Formula	Case	Theory	Remark	Result
an O vacancy near the interface of amorphous SiO2 on amorphous InGaZnO4 (model 2)	0.5 Å into the amorphous InGaZnO4 from interface 1, at a site bonded to 1 In + 1 Si + 1 Zn	HISS	one site in one model; one charge is only metastable; the glass itself may hold the carrier; includes a wider rearrangement of the stack; not converged with the cell's size; a lower structure may be missing; the same calculation in HSE06 missed its lab check	+2/+1 trap level above the valence band edge of amorphous InGaZnO$_{4}$ 3.72 eV
V_O + NH complex near the a-Al$_{2}$O$_{3}$/a-InGaZnO$_{4}$ interface	0.4 Å into the amorphous Al2O3 from interface 2	DFT-r2SCAN	one site in one model; a metastable level in HSE06; the passivant doesn't stay bonded at the defect; the same calculation in HSE06 missed its lab check	+1/0 trap level above the valence band edge of amorphous InGaZnO$_{4}$ 0.51 eV
hydrogen interstitial near the heterointerface of an amorphous HfO$_{2}$ film on amorphous InGaZnO$_{4}$	5.8 Å into the amorphous InGaZnO4 from interface 1, bonded to 1 O at charge +1, bonded to 1 Ga + 1 In + 1 Zn at charge -1	TASK	one site in one model; one charge is only metastable; the glass itself may hold the carrier; the same calculation in HSE06 missed its lab check	+1/-1 trap level above the valence band edge of amorphous InGaZnO$_{4}$ 2.56 eV